Crystal & Case & Theory & Remark & Result \\
\hline
adsorption system of HCl on hydroxylated HfO2(001) (monoclinic phase), 7.6 bridging OH nm^-2 & adsorbed as the whole molecule, 0.95 per square nanometre & r2SCAN+rVV10 & not checked against measurements; at best metastable, as a reacted form is lower in r2SCAN+rVV10 & adsorption energy (negative if bound) -0.40 eV \\
Mo (110), bare & reaction WF6 → WF5* + F*, 1.12 nm² supercell & RPBE//r2SCAN+rVV10 & r2SCAN+rVV10 missed its lab check on barriers; a higher saddle may lie on the way; a lower path may exist; the adsorbed molecule has a nearly broken bond & activation barrier (from the adsorbed state) 0.46 eV \\